Simulation summary

formula & symmetry & case & theory & remark & result \\
\hline
the gas-phase ligand exchange Pt(CH3)3Cp + SiH3N(CH3)2 → Pt(N(CH3)2)(CH3)2Cp + SiH3CH3 & - & - & PBE0-D3(BJ)//ωB97X-D3(BJ) & not checked against measurements & enthalpy barrier at 298 K with respect to the free reactants on the singlet potential energy surface 167.0 kJ/mol \\
amorphous HfSiO4 & - & reaction Si-O + NH3 → Si-NH2 + H-O of one molecule with one Si-O bond, at one 1.6 Å bond picked for a low transition state, with the attacked Si bonded to 4 O, and the leaving O to 2 Si at an angle of 130° to the bond & r2SCAN+rVV10 & barely checked against measurements; a learned potential made the glass; other bonds change too; probably about 0.2 eV too low, to judge by coupled cluster on molecules; the search is unsure in glasses with a metal; includes the molecule's move from another atom, where it may react more easily; the attacked bond doesn't fully break & activation energy relative to the molecule's lowest-energy state next to the bond 1.53 eV \\
Al$_3$Ru$_2$ & I4/mmm & substrate-free layer, 2.14 nm thick, parallel to the (001) plane, 15 atomic layers, both faces Al-terminated and cut 1.26 Å above the next Ru layer & RPBE on rescaled r2SCAN geometries & - & N(E$_F$) 0.231 states/(eV atom) \\
perovskite BaZrO3 with 2 Er for Zr and 1 O vacancy in 8 formula units & - & lowest arrangement found, stress-free, space group Pmm2, pseudocubic axes a ≤ b ≤ c & GGA-PBEsol & not checked against measurements; the cell is polar, so this may be a frozen ferroelectric's response; includes local shifts around the defects & ionic polarization calculated from formal charges 2.2 μC/cm² \\